Compound & Symmetry & Case & Functional & Remark & Result & measured \\
\hline
CsRbWF$_{6}$ (cesium rubidium tungsten fluoride) & P3m1 & - & PBEsol & - & mean density of states in a window of roughly ±0.2 eV centred on E$_{F}$ 1.759 states/eV per atom; modulus of rigidity (Hill average) 10.06 GPa; Hill Young's modulus E$_{H}$ 26.47 GPa; Poisson's ratio (Hill) 0.315; polycrystalline longitudinal elastic wave velocity v$_{l}$ 2.637 km s⁻¹; isotropic aggregate V$_{S}$ 1.370 km s⁻¹ & - \\
BaLu$_{2}$Ag$_{3}$ intermetallic & P4/mmm & - & r2SCAN+SOC & - & mean density of states in a window of roughly ±0.2 eV centred on E$_{F}$ 0.579 states/eV per atom & - \\
L10 MnRh & P4/mmm & - & r2SCAN+rVV10 & - & mean density of states in a window of roughly ±0.2 eV centred on E$_{F}$ 0.797 states/eV per atom; ⟨v$_{F}$⟩ 4.053 10⁵ m/s; spin polarization P close to the Fermi level 68.97 %; largest on-site spin moment 3.744 μB & ordered moment = 2.3 μB (tetragonal CuAu (L1_0) type, for Mn, 77 K, neutron diffraction) \\
LaNi$_{4}$Cu intermetallic & F$\bar{4}$3m & - & HISS & - & mean density of states in a window of roughly ±0.2 eV centred on E$_{F}$ 0.468 states/eV per atom & - \\
Pd$_{2}$AuIn$_{4}$ intermetallic & C2/m & - & HISS & - & mean density of states in a window of roughly ±0.2 eV centred on E$_{F}$ 0.332 states/eV per atom & - \\
Ni3C & R-3c & +2.4% biaxial strain in the (0001) plane & MS0 & - & mean density of states in a window of roughly ±0.2 eV centred on E$_{F}$ 0.600 states/eV per atom; E(ε) − E(0) 9.238 meV atom⁻¹; average in-plane stress (tensile positive) 6.355 GPa & - \\
Rh$_{2}$PdZn$_{3}$ intermetallic & P4/mmm & +1% (100) biaxial strain, out-of-plane dimension fixed & PBEsol & - & mean density of states in a window of roughly ±0.2 eV centred on E$_{F}$ 0.431 states/eV per atom; E(ε) − E(0) 3.279 meV atom⁻¹; average in-plane stress (tensile positive) 3.834 GPa & - \\
Y2Fe4Si3Ge & Amm2 & +2.4% biaxial strain in the (001) plane, other dimensions held & MS1 & - & mean density of states in a window of roughly ±0.2 eV centred on E$_{F}$ 0.707 states/eV per atom & - \\
Hf$_{4}$C (hafnium carbide) & Pm$\bar{3}$m & - & HSE06 & doubtful & mean density of states in a window of roughly ±0.2 eV centred on E$_{F}$ 1.143 states/eV per atom & - \\
Ga5PBi3Sb & Imm2 & - & HSE06 & - & mean density of states in a window of roughly ±0.2 eV centred on E$_{F}$ 0.023 states/eV per atom & - \\
Zr$_{2}$MgAl intermetallic & Cmmm & - & WC & - & mean density of states in a window of roughly ±0.2 eV centred on E$_{F}$ 0.812 states/eV per atom & - \\
Ti3Mo3PtAl & R3 & - & LDA & - & mean density of states in a window of roughly ±0.2 eV centred on E$_{F}$ 0.962 states/eV per atom & - \\
CN2Nb2W & Amm2 & +3% shear, axes [010] and [001] & optB88-vdW & - & mean density of states in a window of roughly ±0.2 eV centred on E$_{F}$ 0.175 states/eV per atom; E(ε) − E(0) 5.784 meV atom⁻¹; shear stress τ 5.779 GPa & - \\
antiperovskite Mn$_{3}$HgN & - & - & r2SCAN & not the ground state & mean density of states in a window of roughly ±0.2 eV centred on E$_{F}$ 0.417 states/eV per atom; spin polarization P close to the Fermi level -26.41 %; largest on-site spin moment 3.418 μB & - \\
AgRhPt$_{2}$Al$_{4}$ intermetallic & P4mm & - & r2SCAN & - & mean density of states in a window of roughly ±0.2 eV centred on E$_{F}$ 0.329 states/eV per atom & - \\
Hf2SnSb3 & P-4m2 & +2.25% biaxial strain in the (100) plane & PBEsol & - & mean density of states in a window of roughly ±0.2 eV centred on E$_{F}$ 0.362 states/eV per atom; E(ε) − E(0) 11.88 meV atom⁻¹; average in-plane stress (tensile positive) 3.478 GPa & - \\
PdZnIn$_{4}$ intermetallic & P4/mmm & - & HSE06 & - & mean density of states in a window of roughly ±0.2 eV centred on E$_{F}$ 0.344 states/eV per atom & - \\
PtAl$_{3}$ intermetallic & Cmcm & - & rMS-RPBEl & - & mean density of states in a window of roughly ±0.2 eV centred on E$_{F}$ 0.281 states/eV per atom & - \\
Mo6SiAs & Pm-3 & - & PBEsol & - & mean density of states in a window of roughly ±0.2 eV centred on E$_{F}$ 0.498 states/eV per atom; modulus of rigidity (Hill average) 123.2 GPa; Hill Young's modulus E$_{H}$ 319.5 GPa; single-crystal elastic constant C11 466.5 GPa; single-crystal elastic constant C12 160.1 GPa; single-crystal elastic constant C44 106.4 GPa & - \\
C4Ge3Si3 & Imm2 & - & PBEsol & - & mean density of states in a window of roughly ±0.2 eV centred on E$_{F}$ 0.114 states/eV per atom & - \\
CaPtPb$_{2}$O$_{6}$ (calcium platinum lead oxide) & Cmmm & P = 7.5 GPa & mBEEF & - & mean density of states in a window of roughly ±0.2 eV centred on E$_{F}$ 0.129 states/eV per atom & - \\
CoAl$_{4}$ intermetallic & R$\bar{3}$m & - & r2SCAN+rVV10 & - & mean density of states in a window of roughly ±0.2 eV centred on E$_{F}$ 0.416 states/eV per atom; spin polarization P close to the Fermi level -23.77 %; largest on-site spin moment 1.049 μB & - \\
B2 ScZn & Pm$\bar{3}$m & - & rev-vdW-DF2 & - & mean density of states in a window of roughly ±0.2 eV centred on E$_{F}$ 0.992 states/eV per atom; ⟨v$_{F}$⟩ 3.275 10⁵ m/s; modulus of rigidity (Hill average) 43.81 GPa; Hill Young's modulus E$_{H}$ 110.5 GPa; single-crystal elastic constant C11 108.1 GPa; single-crystal elastic constant C12 61.51 GPa & - \\
La$_{2}$GaSi$_{2}$ (lanthanum gallium silicide) & P4/mbm & at the lattice parameters of Y$_{2}$GaSi$_{2}$ & HISS & - & mean density of states in a window of roughly ±0.2 eV centred on E$_{F}$ 0.315 states/eV per atom & - \\
VPd$_{2}$Pt intermetallic & P4/mmm & -0.8% isotropic strain within the (100) plane & r2SCAN+SOC & - & mean density of states in a window of roughly ±0.2 eV centred on E$_{F}$ 0.858 states/eV per atom; largest on-site spin moment 1.652 μB; largest single-atom μ$_{orb}$ (magnitude) 0.069 μB & - \\
Ru$_{2}$C (ruthenium carbide) & Pnnm & - & HISS & - & mean density of states in a window of roughly ±0.2 eV centred on E$_{F}$ 0.485 states/eV per atom & - \\
LaMn$_{2}$GeSi & I4mm & - & PBEsol+U & - & mean density of states in a window of roughly ±0.2 eV centred on E$_{F}$ 0.634 states/eV per atom; spin polarization P close to the Fermi level -10.50 %; largest on-site spin moment 1.895 μB & - \\
MoPtCu & P-6m2 & - & BLYP & - & mean density of states in a window of roughly ±0.2 eV centred on E$_{F}$ 0.500 states/eV per atom; ⟨v$_{F}$⟩ 4.388 10⁵ m/s & - \\
AgAuSn8 & C222 & +2% biaxial strain in the (100) plane & optB88-vdW & doubtful & mean density of states in a window of roughly ±0.2 eV centred on E$_{F}$ 0.479 states/eV per atom; E(ε) − E(0) 5.347 meV atom⁻¹ & - \\
Hf2CrN & R-3m & - & HSE03 & - & mean density of states in a window of roughly ±0.2 eV centred on E$_{F}$ 0.373 states/eV per atom; spin polarization P close to the Fermi level 3.09 %; largest on-site spin moment 4.195 μB & - \\
CoPdAs & F-43m & - & HSE06 & doubtful: a missing or small moment may come from starting with too little spin, or none & mean density of states in a window of roughly ±0.2 eV centred on E$_{F}$ 0.387 states/eV per atom; ⟨v$_{F}$⟩ 4.410 10⁵ m/s; modulus of rigidity (Hill average) 60.14 GPa; Hill Young's modulus E$_{H}$ 161.8 GPa; single-crystal elastic constant C11 266.4 GPa; single-crystal elastic constant C12 128.3 GPa & - \\
Ge$_{2}$TeSe$_{4}$S$_{2}$ & C2 & under uniaxial strain of -3% in the [010] direction, other dimensions fixed & LDA & - & mean density of states in a window of roughly ±0.2 eV centred on E$_{F}$ 0.211 states/eV per atom; E(ε) − E(0) 7.082 meV atom⁻¹; uniaxial stress (tension positive) -3.446 GPa & - \\